Computed values

| Crystal | Case | Functional | Remark | Result |
|---|---|---|---|---|
| amorphous oxide with a metal composition of In:Ga:Zn = 2:1:1 | O atom (bonded to 2 In, 1 Ga and 1 Zn; 2.92 Å from the defect) at interstitial H (charge -1; as H on metal; nearest metals Ga at 1.8 Å, In at 2.0 Å, Zn at 2.5 Å, In at 3.1 Å and Ga at 3.2 Å) | LAK on r2SCAN geometries | such values missed their lab check; a learned potential made the glass; usually not the lowest form at this charge | ¹⁷O quadrupolar coupling constant C_Q 3.03 MHz |
| amorphous InGaZnO4 of low density (5.24 g/cm³) | O atom (bonded to 3 In; 3.94 Å from the defect) at an O vacancy (charge +2; the missing O was bonded to 1 In and 2 Zn; nearest metals Zn at 2.2 Å, In at 2.4 Å, Zn at 3.0 Å, Ga at 3.1 Å and Ga at 3.2 Å) | LAK on r2SCAN geometries | such values missed their lab check; a learned potential made the glass | ¹⁷O quadrupolar coupling constant C_Q 4.65 MHz |
| glassy Ga$_2$O$_3$ | O atom (bonded to 3 Ga; 3.18 Å from the defect) at interstitial H (charge -1; as H on metal; nearest metals Ga at 1.6 Å, Ga at 2.2 Å, Ga at 2.5 Å, Ga at 2.6 Å and Ga at 3.2 Å) | HSE06 on r2SCAN geometries | such values missed their lab check; a learned potential made the glass; usually not the lowest form at this charge; includes a lasting rearrangement of the glass | ¹⁷O quadrupolar coupling constant C_Q 4.16 MHz |
| amorphous indium-gallium oxide (1:1 In:Ga) | O atom (bonded to 3 In and 1 Ga; 3.72 Å from the defect) at interstitial H (charge -1; as H on metal; nearest metals Ga at 1.7 Å, In at 2.0 Å, Ga at 3.3 Å, In at 3.3 Å and In at 3.4 Å) | HSE06 on r2SCAN geometries | such values missed their lab check; a learned potential made the glass; usually not the lowest form at this charge | ¹⁷O quadrupolar coupling constant C_Q -1.46 MHz |
| amorphous indium-gallium oxide (3:1 In:Ga) | O atom (neighbours In at 2.03 Å (which has 6 O), In at 2.06 Å (4 O), In at 2.39 Å (6 O), In at 2.42 Å (6 O); 2.51 Å from the defect) at an O vacancy holding two H (charge 0; as two H on metals; the missing O was bonded to 3 In; nearest metals In at 1.9 Å, In at 2.1 Å, In at 2.1 Å, In at 3.7 Å and In at 3.7 Å) | HSE06 on r2SCAN geometries | such values missed their lab check; a learned potential made the glass | ¹⁷O quadrupolar coupling constant C_Q 2.98 MHz; electric-field-gradient (EFG) asymmetry η 0.85 |
| amorphous indium-gallium oxide (1:5 In:Ga) | O atom (bonded to 1 In and 2 Ga at 1.84 to 2.07 Å) (the higher in coupling of 2 such), defect-free quenched configuration #1 | LAK on r2SCAN geometries | such values missed their lab check; a learned potential made the glass | ¹⁷O quadrupolar coupling constant C_Q 5.01 MHz |
| amorphous oxide with a metal composition of In:Ga:Zn = 3:1:2 | O atom (bonded to 1 In, 1 Ga and 2 Zn at 2.01 to 2.29 Å), defect-free quenched configuration #1 | r2SCAN with semicore states | such values missed their lab check; a learned potential made the glass | ¹⁷O quadrupolar coupling constant C_Q 2.04 MHz |
| amorphous oxide with a metal composition of In:Ga:Zn = 1:1:4 | O atom (bonded to 4 Zn at 1.98 to 2.14 Å), defect-free quenched configuration #3 | HSE06 on r2SCAN geometries | such values missed their lab check; a learned potential made the glass | ¹⁷O quadrupolar coupling constant C_Q -3.65 MHz |
| amorphous oxide with a metal composition of In:Ga:Zn = 5:1:3 | O atom (bonded to 2 In and 1 Zn; 2.81 Å from the defect) at interstitial H (charge +1; as a hydroxyl; nearest metals Zn at 2.4 Å, In at 2.7 Å, In at 2.9 Å, In at 2.9 Å and In at 2.9 Å) | HSE06 on r2SCAN geometries | such values missed their lab check; a learned potential made the glass; includes a lasting rearrangement of the glass | ¹⁷O quadrupolar coupling constant C_Q 3.77 MHz |
| amorphous oxide with a metal composition of In:Ga:Zn = 1:2:1 | O atom (bonded to 2 Ga and 1 Zn; 3.56 Å from the defect) at interstitial H (charge -1; as a hydroxyl; nearest metals Ga at 2.5 Å, Ga at 2.6 Å, Ga at 2.9 Å, Ga at 3.0 Å and Zn at 3.2 Å) | r²SCAN | such values missed their lab check; a learned potential made the glass; metals trap two of the electrons, and in HSE06 such forms are almost never as stable as charge +1 | ¹⁷O quadrupolar coupling constant C_Q 5.09 MHz; electric-field-gradient (EFG) asymmetry η 0.37 |
| amorphous oxide with a metal composition of In:Ga:Zn = 1:3:2 | O atom (bonded to 1 In and 2 Ga; 3.87 Å from the defect) at an O vacancy holding two H (charge +2; as one H on metal and a hydroxyl; the missing O was bonded to 1 In, 1 Ga and 2 Zn; nearest metals Ga at 1.7 Å, Zn at 2.1 Å, Zn at 2.3 Å, In at 2.8 Å and Ga at 3.5 Å) | HSE06 on r2SCAN geometries | such values missed their lab check; a learned potential made the glass | ¹⁷O quadrupolar coupling constant C_Q 4.61 MHz |
| amorphous In-Ga-Zn oxide (In:Ga:Zn = 1:1:2) | O atom (bonded to 1 Ga and 2 Zn; 2.68 Å from the defect) at an O vacancy holding one H (charge -1; as H on metal; the missing O was bonded to 1 In, 1 Ga and 2 Zn; nearest metals Zn at 2.0 Å, Ga at 2.0 Å, In at 2.1 Å, Zn at 2.3 Å and Zn at 3.4 Å) | HSE06 on r2SCAN geometries | such values missed their lab check; a learned potential made the glass; it may ionize in a larger cell; metals trap two of the electrons, and in HSE06 such forms are almost never as stable as charge +1 | ¹⁷O quadrupolar coupling constant C_Q 4.00 MHz |
| amorphous oxide with a metal composition of In:Ga:Zn = 2:2:1 | O atom (bonded to 1 In and 2 Ga; 3.12 Å from the defect) at interstitial H (charge +1; as a hydroxyl; nearest metals Ga at 2.4 Å, In at 2.6 Å, In at 2.7 Å, In at 3.0 Å and Ga at 3.3 Å) | LAK on r2SCAN geometries | such values missed their lab check; a learned potential made the glass; includes a lasting rearrangement of the glass | ¹⁷O quadrupolar coupling constant C_Q 5.06 MHz |
| amorphous In2O3 | O atom (bonded to 4 In; 3.93 Å from the defect) at interstitial H (charge +1; as a hydroxyl; nearest metals In at 2.5 Å, In at 2.5 Å, In at 2.7 Å, In at 2.8 Å and In at 2.9 Å) | LAK on r2SCAN geometries | such values missed their lab check; a learned potential made the glass | ¹⁷O quadrupolar coupling constant C_Q 1.67 MHz |
| amorphous In-Zn oxide (In:Zn = 1:1) | O atom (bonded to 2 In and 2 Zn at 1.89 to 2.21 Å), defect-free, quenched sample 2 | HSE06 on r2SCAN geometries | such values missed their lab check; a learned potential made the glass | ¹⁷O quadrupolar coupling constant C_Q -2.18 MHz |
| amorphous oxide with a metal composition of In:Ga:Zn = 2:1:2 | O atom (of a hydroxyl; neighbours In at 2.10 Å (which has 6 O), Zn at 2.15 Å (5 O), In at 2.38 Å (5 O); H at 1.003 Å; 1.0 Å from the defect) at an O vacancy holding two H (charge +2; as one H on metal and a hydroxyl; the missing O was bonded to 2 In and 2 Zn; nearest metals In at 2.2 Å, In at 2.6 Å, Zn at 2.7 Å, Zn at 3.0 Å and In at 3.8 Å) | LAK on r2SCAN geometries | such values missed their lab check; a learned potential made the glass; the structure isn't a minimum in HSE06; the sign means little, as η is near 1 | ¹⁷O quadrupolar coupling constant C_Q -4.33 MHz; electric-field-gradient (EFG) asymmetry η 1 |
| amorphous gallium-zinc oxide (1:1 Ga:Zn) | O atom (neighbours Ga at 1.83 Å (which has 4 O), Ga at 1.91 Å (3 O), Zn at 1.95 Å (4 O); 2.62 Å from the defect) at interstitial H (charge -1; as H on metal; nearest metals Ga at 1.6 Å, Zn at 2.4 Å, Ga at 3.0 Å, Ga at 3.2 Å and Zn at 3.3 Å) | LAK on r2SCAN geometries | such values missed their lab check; a learned potential made the glass; usually not the lowest form at this charge | ¹⁷O quadrupolar coupling constant C_Q -4.28 MHz; electric-field-gradient (EFG) asymmetry η 0.85 |
| amorphous In-Ga-Zn oxide (In:Ga:Zn = 4:1:1) | O atom (bonded to 4 In; 3.60 Å from the defect) at an O vacancy (charge 0; the missing O was bonded to 1 In and 2 Ga; nearest metals Ga at 1.4 Å, In at 1.9 Å, Ga at 2.0 Å, In at 3.5 Å and In at 3.6 Å) | r²SCAN | such values missed their lab check; a learned potential made the glass; the sign means little, as η is near 1 | ¹⁷O quadrupolar coupling constant C_Q 1.64 MHz; electric-field-gradient (EFG) asymmetry η 0.93 |
| amorphous indium-zinc oxide (1:3 In:Zn) | O atom (bonded to 3 Zn; to 4 Zn without the defect; 1.72 Å from the defect) at interstitial H (charge +1; as a hydroxyl; nearest metals Zn at 2.5 Å, Zn at 2.5 Å, Zn at 2.5 Å, Zn at 2.6 Å and Zn at 2.7 Å) | r²SCAN | such values missed their lab check; a learned potential made the glass | ¹⁷O quadrupolar coupling constant C_Q 3.28 MHz; electric-field-gradient (EFG) asymmetry η 0.63 |
| amorphous oxide with a metal composition of In:Ga:Zn = 1:3:6 | O atom (bonded to 1 In and 3 Zn; 3.36 Å from the defect) at an O vacancy holding one H (charge +1; as H on metal; the missing O was bonded to 2 In, 1 Ga and 1 Zn; nearest metals In at 1.8 Å, Zn at 2.2 Å, Ga at 2.2 Å, In at 2.5 Å and Zn at 3.4 Å) | LAK on r2SCAN geometries | such values missed their lab check; a learned potential made the glass; includes a lasting rearrangement of the glass | ¹⁷O quadrupolar coupling constant C_Q -1.87 MHz |